Computed values

## the gas-phase ligand exchange SnH(CH3)3 + BH3 → SnH2(CH3)2 + BH2CH3
r²SCAN-D4//ωB97X-D3(BJ) results
remark: not checked against measurements
ΔH‡(298 K) relative to separated reactants on the singlet surface: 11.1 kJ mol⁻¹

## gas-phase reaction BBr$_2$F + HF → BBrF$_2$ + HBr
r²SCAN-D4//ωB97X-D3(BJ) results
remark: the same calculation in ωB97M-V missed its lab check on activation energies
ΔH‡(298 K) relative to separated reactants on the singlet surface: 27.3 kJ mol⁻¹

## gas-phase reaction WO$_2$ClI + HI → WO$_2$I$_2$ + HCl
PBE0-D3(BJ)//ωB97X-D3(BJ) results
remark: the same calculation in ωB97M-V missed its lab check on activation energies
ΔH‡(298 K) relative to separated reactants on the singlet surface: 47.3 kJ mol⁻¹

## gas-phase oxidative addition Mo(EtCp)2 + H2 → MoH2(EtCp)2
PW6B95-D3(BJ)//ωB97X-D3(BJ) results
remark: the same calculation in ωB97M-V missed its lab check on activation energies
TS enthalpy relative to isolated reactants (triplet surface, T = 298 K): 75.7 kJ mol⁻¹